Calculated properties

Q: What does HSE06 give for N_Si + H near the SiO2/Si(001) interface (model 3) (z = 7.3 Å into Si, with z = 0 at interface 1) (remark: one site in one model)?
A: The integrated spin density in charge state +1 is 1 μB and the max. Hirshfeld spin per atom (Si, q = +1) is 0.42 μB.

Q: What does HSE06 give for V_Ge near the SiO2/Si0.75Ge0.25(110) interface with Si0.75Ge0.25 coherently strained to Si (8.7 Å deep in Si0.75Ge0.25 from interface 1, site coordinated by 2 Ge and 2 Si) (remark: one site in one model)?
A: The integrated spin density in charge state -3 is 1 μB, the d_min(Si-Ge) across the vacancy, q = -3 is 3.10 Å and the max. Hirshfeld spin per atom (Si, q = -3) is 0.28 μB.